| compound | symmetry | case | theory | remark | result |
|---|---|---|---|---|---|
| MoSnS2Se2 | P-6m2 | +1% (0001) biaxial strain | rev-vdW-DF2 | without LO-TO splitting | highest optical phonon frequency at Γ 346 cm^-1 |
| Al2KRbF8 | Cmmm | - | SevenNet-0 (machine-learned potential) | - | formation energy from the elements -3.33 eV atom⁻¹ |
| TiHf | Pm-3m | - | PW91 | doubtful: it includes the strain energy of another functional's geometry | formation energy from the elements 0.15 eV atom⁻¹ |
| Hg5S3SeTe | R3m | - | PBE+D3 | - | calculated electronic band gap 0.00 eV |
| GaIn3P4 | Cm | - | PET-OMat-S (machine-learned potential) | - | cell volume per atom 25.0 Å³/atom |
| Al5PAs4 | I-4m2 | keeping the Ga5PAs4 lattice | DFT-HSE06 | - | calculated minimum vertical band gap 2.311 eV |
| MoVSeTe3 | - | 2D sheet | DFT-PBEsol | doubtful | work function φ 5.09 eV |
| Ni2Mg2OF6 | Fd-3m | - | PBE+U | - | calculated gap between occupied and unoccupied bands at the sampled k-points (may overestimate the band gap, reported as 0 below 0.1 eV) 3.55 eV |
| HfSi5N8 | R-3m | - | PBE0@PBE | - | calculated minimum vertical band gap 3.962 eV |
| Ta2NbZrSi4 | Pmmm | - | DFT-PBE | doubtful: it includes the strain energy of another functional's geometry | formation energy from the elements -0.31 eV atom⁻¹ |
| In3NP2 | Pm | -0.8% (001) biaxial strain | DFT-r2SCAN | - | strain energy 1.539 meV/atom; mean in-plane stress (negative in compression) -1.340 GPa |
| TaNbO5 | Cm | -0.75% biaxial strain in the (001) plane | DFT-PBE | - | orientationally averaged effective hole mass (harmonic average) 1.288 m_e; strain energy 1.117 meV/atom; mean in-plane stress (negative in compression) -1.224 GPa |
| NaLaRu2O6 | I-42m | -0.8% biaxial strain in the (001) plane | DFT-PBE | - | cell volume per atom 11.8 Å³/atom |
| L10 ZnPt | P4/mmm | - | SevenNet-l3i5 (machine-learned potential) | without LO-TO splitting | highest optical phonon frequency at Γ 184 cm^-1 |
| SnI2 | - | 2D sheet, keeping the GeI2 lattice | DFT (LDA) | - | ionization energy 5.59 eV |
| V2ZnPb3O9 | P-3m1 | - | PBE+U | - | formation energy from the elements -1.90 eV atom⁻¹ |
| InAl2N3 | Cmc21 | -1.5% (001) biaxial strain | HSE06@PBE | - | calculated minimum vertical band gap 3.437 eV |
| VTe2 | - | 2D sheet, uniaxially strained in-plane by +1.5%, normal to a shortest lattice vector | DFT-PBE | - | average nearest-neighbor distance 2.708 Å; thickness between the outermost atoms 3.447 Å; shortest Te nearest-neighbour distance 2.708 Å; largest Te–ligand distance in the first coordination shell 2.721 Å; transverse in-plane strain ε_trans -0.308 % |
| PbCa2Cl6 | P-3m1 | - | SevenNet-0 (machine-learned potential) | - | polycrystalline shear modulus in the Voigt-Reuss-Hill approximation 10.57 GPa; aggregate Young's modulus Y (VRH) 28.97 GPa; elastic tensor component C11 50.02 GPa; elastic tensor component C12 27.50 GPa; elastic tensor component C13 33.73 GPa; elastic tensor component C33 45.46 GPa |
| Al4Ni3 | C2/m | - | DFT-r2SCAN | - | DOS within ~0.2 eV of EF 0.470 states/eV per atom |
| MoHf2N3 | P-3m1 | - | PET-MAD-S 1.6 (machine-learned potential) | - | cell volume per atom 11.1 Å³/atom |
| Pt3PdGe2Si2 | Pm | -1.2% (001) biaxial strain | DFT (LDA) | - | calculated electronic band gap 0.00 eV |
| B2NP | P3m1 | - | DFT (LDA) | - | orientationally averaged effective hole mass (harmonic average) 0.330 m_e; polycrystalline shear modulus in the Voigt-Reuss-Hill approximation 205.2 GPa; aggregate Young's modulus Y (VRH) 474.4 GPa; elastic tensor component C11 494.5 GPa; elastic tensor component C12 88.89 GPa |
| TaNbSe5 | P2/m | - | DFT-PBEsol | - | d_avg (Se site to first-shell neighbours) 2.445 Å |